Calculated properties

Q: What does WC give for ordered Ti2Sn0.5Si0.5N in P-6m2?
A: The density of electronic states g(E) within roughly 0.2 eV on either side of the Fermi level is 0.581 states/eV per atom.

Task: estimate the DFT (r2SCAN) result for MnNbCo4 in F-43m.
Answer: density of electronic states g(E) within roughly 0.2 eV on either side of the Fermi level 0.875 states/eV per atom, spin polarization P close to the Fermi level -42.86 % and maximum local spin moment 3.639 Bohr magnetons

Task: estimate the LDA (VWN) result for Pt4Cu3Sn in I4/mmm.
Answer: density of electronic states g(E) within roughly 0.2 eV on either side of the Fermi level 0.344 states/eV per atom

Q: What does hybrid DFT (HSE06) give for MoAlO2 in R-3m?
A: The density of electronic states g(E) within roughly 0.2 eV on either side of the Fermi level is 0.184 states/eV per atom and the mean Fermi velocity ⟨v_F⟩ is 8.699 10⁵ m/s.

Q: What does hybrid DFT (HSE06) give for Mg2La3Sn in Cmmm (uniaxial [010] strain of +2.4%)?
A: The density of electronic states g(E) within roughly 0.2 eV on either side of the Fermi level is 0.682 states/eV per atom.

Task: estimate the mBEEF result for TiMoNiGa5 in Pmm2.
Answer: density of electronic states g(E) within roughly 0.2 eV on either side of the Fermi level 0.622 states/eV per atom

Q: What does vdW-DF-C09 give for Sr2IrPt3In4 in P-4m2 (at the lattice parameters of Sr2IrPt3Al4) (remark: doubtful)?
A: The density of electronic states g(E) within roughly 0.2 eV on either side of the Fermi level is 0.387 states/eV per atom.

Task: estimate the DFT (PBEsol) result for Mn2CoPt2Pd3 in Amm2 (external pressure of 20 GPa).
Answer: density of electronic states g(E) within roughly 0.2 eV on either side of the Fermi level 1.089 states/eV per atom, spin polarization P close to the Fermi level 27.67 % and maximum local spin moment 3.320 Bohr magnetons

Task: estimate the optB88-vdW result for Ir2Rh3Ag in P3m1.
Answer: density of electronic states g(E) within roughly 0.2 eV on either side of the Fermi level 1.354 states/eV per atom

Q: What does DFT (r2SCAN) give for TaV2 in Cmmm (under uniaxial strain of +1.6% in the [100] direction, other dimensions fixed)?
A: The density of electronic states g(E) within roughly 0.2 eV on either side of the Fermi level is 1.553 states/eV per atom, the energy relative to the unstrained structure is 2.983 meV per atom and the uniaxial normal stress (compression negative) is 3.916 GPa.

Q: What does MGGAC give for Ti2Fe3Al in P4/mmm (at the lattice parameters of V2Fe3Al) (remark: doubtful: the average over energy may be far from the value at the Fermi level itself, and can even change the other way)?
A: The density of electronic states g(E) within roughly 0.2 eV on either side of the Fermi level is 0.509 states/eV per atom.

Task: estimate the DFT (r2SCAN) result for Sc6O in P-31m ((0001)-plane biaxial strain: -3.6%).
Answer: density of electronic states g(E) within roughly 0.2 eV on either side of the Fermi level 1.435 states/eV per atom, energy relative to the unstrained structure 30.21 meV per atom and average in-plane stress (σ_xx + σ_yy)/2 (tensile > 0) -6.638 GPa

Task: estimate the TPSS result for SiTe2 in P63/mmc (remark: doubtful).
Answer: density of electronic states g(E) within roughly 0.2 eV on either side of the Fermi level 0.581 states/eV per atom

Q: What does DFT (PBEsol) give for cerium monosilicide (CeSi) in Pnma (uniaxial [010] strain of -0.8%)?
A: The density of electronic states g(E) within roughly 0.2 eV on either side of the Fermi level is 3.135 states/eV per atom, the spin polarization P close to the Fermi level is 43.96 %, the maximum local spin moment is 0.413 Bohr magnetons, the energy relative to the unstrained structure is 0.337 meV per atom and the uniaxial normal stress (compression negative) is -0.738 GPa.

Q: What does WC give for MoCo2Ti in I4/mmm?
A: The density of electronic states g(E) within roughly 0.2 eV on either side of the Fermi level is 1.153 states/eV per atom and the mean Fermi velocity ⟨v_F⟩ is 3.249 10⁵ m/s.

Q: What does DFT (PBEsol) give for PdFe4 in C2/m (remark: doubtful: it relaxed to a cell whose proportions differ from the given one's by over 8%)?
A: The density of electronic states g(E) within roughly 0.2 eV on either side of the Fermi level is 0.771 states/eV per atom, the spin polarization P close to the Fermi level is -43.84 % and the maximum local spin moment is 2.597 Bohr magnetons.